DFT results

Within r2SCAN meta-GGA, trigonal In2Al2YLa [P-3m1, no. 164] is found to have a lowest zone-center optical phonon frequency (negative if imaginary) of 62.49 cm^-1.
Within GGA-PBEsol, tetragonal Ag2SrP [I-4m2, no. 119] is found to have a lowest zone-center optical phonon frequency (negative if imaginary) of 61.75 cm^-1.
Within r2SCAN meta-GGA, triclinic GaInZnTe3S [P1, no. 1] is found to have a highest Γ-point phonon frequency of the simulation cell of 301.6 cm^-1 and an enthalpy of mixing ΔH_mix from the I-4 end members ZnInGaTe4 and ZnInGaS4 of 25.99 meV per atom.
Within HSE06 hybrid DFT, orthorhombic Al2PtCo [Pmc2_1, no. 26] (keeping the CoCuAl2 lattice) is found to have a D(E) averaged from about 0.2 eV below to about 0.2 eV above E_F of 0.201 states/eV per atom, a spin polarization near E_F of 24.54 % and a largest single-site spin moment (m_max) of 1.533 μB.
tetragonal SnCu2SiAs4 [I-42m, no. 121] was studied in DFT-LDA, where its D(E) averaged from about 0.4 eV below to about 0.4 eV above E_F equals 0.371 states/eV per atom.
Within PET-OMat-S (machine-learned potential), Ge2Sn [I41/amd] is found to have a V/N of 28.0 Å^3/atom.
orthorhombic CGe2Si5 [Pmm2, no. 25] was studied in r2SCAN meta-GGA, where its D(E) averaged from about 0.2 eV below to about 0.2 eV above E_F equals 0.034 states/eV per atom.
Within r2SCAN meta-GGA, rhombohedral LiK2P [R3m, no. 160] (remark: doubtful: two programs disagree under PBEsol) is found to have a V/N of 28.0 Å^3/atom.
monoclinic NiMn2Pt6Fe3 [C2/m, no. 12] was studied in GGA-PBEsol (remark: not the ground state), where its D(E) averaged from about 0.4 eV below to about 0.4 eV above E_F equals 0.935 states/eV per atom, its spin polarization near E_F equals -16.91 %, its VRH shear modulus G equals 93.88 GPa, its Young's modulus (Voigt–Reuss–Hill average) equals 245.6 GPa, its highest Γ-point phonon frequency of the simulation cell equals 252.7 cm^-1 and its largest single-site spin moment (m_max) equals 3.468 μB.
tetragonal GaPdPt2 [P4/mmm, no. 123] was studied in GGA-PBEsol, where its K_0 equals 224 GPa.
cubic AuWZr2 [Fm-3m, no. 225] was studied in EAM (force field), where its VRH shear modulus G equals 25.95 GPa, its Young's modulus (Voigt–Reuss–Hill average) equals 73.76 GPa, its second-order elastic constant C11 equals 159.7 GPa, its second-order elastic constant C12 equals 154.0 GPa, its second-order elastic constant C44 equals 73.45 GPa and its Voigt-Reuss-Hill Poisson ratio ν_VRH equals 0.421.
Within HSE06 hybrid DFT, Y2O2Te [I4/mmm] (+1.6% biaxial strain in the (110) plane) is found to have a theoretical E_g of 1.64 eV.
trigonal Al2CuRh2 [P3m1, no. 156] was studied in MS-PBEl, where its E_form equals -0.54 eV atom⁻¹.
Within GGA-PBEsol, tetragonal AlInCuLiTe4 [I-4, no. 82] is found to have a transverse sound velocity v_t of the polycrystalline aggregate of 1.776 km s⁻¹ and a θ_D from elastic constants of 192.0 K.
Within vdW-DF3-opt1, hexagonal AuGe [P6_3/mmc, no. 194] (remark: without LO-TO splitting) is found to have a maximum zone-center phonon frequency (no LO-TO splitting) of 157 cm^-1.
Within r2SCAN meta-GGA, tetragonal YBa2O3F [P4/nmm, no. 129] is found to have a lowest zone-center optical phonon frequency (negative if imaginary) of 12.35 cm^-1, an average high-frequency dielectric constant of 3.466, an isotropically averaged refractive index n(λ → ∞) of 1.862 and a Δn (n_e − n_o) of -0.023.
orthorhombic Bi3Zn4Ba2P [C222, no. 21] ((001) plane strained biaxially by +1.5%) was studied in PET-MAD-S 1.6 (machine-learned potential) (remark: doubtful: it relaxed to a cell whose proportions differ from the given one's by over 8%; without LO-TO splitting), where its maximum zone-center phonon frequency (no LO-TO splitting) equals 206 cm^-1.
trigonal SnVS3Te [P3m1, no. 156] was studied in r²SCAN+D3(BJ), where its E_form equals -0.57 eV atom⁻¹.
Within GGA-PBEsol, GaMoO4F [P4/nmm] (at 12 GPa) (remark: without LO-TO splitting) is found to have a maximum zone-center phonon frequency (no LO-TO splitting) of 1034 cm^-1.
rhombohedral TaScC2 [R-3m, no. 166] was studied in PET-OMat-S (machine-learned potential) (remark: without LO-TO splitting), where its maximum zone-center phonon frequency (no LO-TO splitting) equals 706 cm^-1.
orthorhombic Rh2Pd [Immm, no. 71] was studied in MS2, where its D(E) averaged from about 0.2 eV below to about 0.2 eV above E_F equals 1.605 states/eV per atom and its mean carrier speed at the Fermi energy equals 3.265 10⁵ m/s.
rhombohedral Al3In5As4Sb4 [R3m, no. 160] was studied in r²SCAN+D4, where its E_form equals -0.30 eV atom⁻¹.
Within HSE06 hybrid DFT, tetragonal Al3CuRuFe [I4/mmm, no. 139] is found to have a V/N of 12.7 Å^3/atom.
tetragonal Ga2La3 [I4/mmm, no. 139] (keeping the La3Cd2 lattice) was studied in HSE06 hybrid DFT, where its lowest zone-center optical phonon frequency (negative if imaginary) equals 47.59 cm^-1.
Within MACE-MPA-0 (machine-learned potential), triclinic PbGeSi [P-1, no. 2] is found to have a highest Γ-point phonon frequency of the simulation cell of 343.1 cm^-1.
cubic CuCo [Pm-3m, no. 221] was studied in HISS, where its theoretical E_g equals 0.00 eV.
monoclinic TiHf2Te3H6 [Cm, no. 8] was studied in DFT-LDA, where its D(E) averaged from about 0.4 eV below to about 0.4 eV above E_F equals 0.197 states/eV per atom.
SnTiS2Se2 [P3m1] was studied in r²SCAN+rVV10, where its theoretical E_g equals 0.28 eV.
hexagonal RuGe [P6/mmm, no. 191] (keeping the FeGe lattice) was studied in r²SCAN+SOC, where its D(E) averaged from about 0.2 eV below to about 0.2 eV above E_F equals 0.654 states/eV per atom, its largest single-site spin moment (m_max) equals 0.854 μB and its largest magnitude of the atomic orbital moment μ_L equals 0.042 μB.
MgGeP2O8 [C2/m] was studied in r²SCAN+D3(BJ), where its E_form equals -2.42 eV atom⁻¹.
Within r2SCAN meta-GGA, wurtzite ZnO [P6_3mc, no. 186] (+0.5% [1-100] uniaxial strain) is found to have a unit cell dimension a of 3.245 Å, a c-axis lattice parameter of 5.204 Å, a density ρ of 5.714 g/cm^3, a mean nearest-neighbor separation of 1.971 Å, a smallest first-neighbour distance of zinc of 1.971 Å and a longest Zn bond length in the first coordination shell of 1.979 Å. When unstrained ZnO (hexagonal, P63mc) is measured, a = 3.249, c = 5.205 Å. When unstrained ZnO (zincite, P63mc) is measured, the density is 5.68 g/cm³ (from specific gravity).
rhombohedral Bi4Rh4Se3S [R3, no. 146] was studied in GGA-PBEsol, where its V/N equals 20.3 Å^3/atom.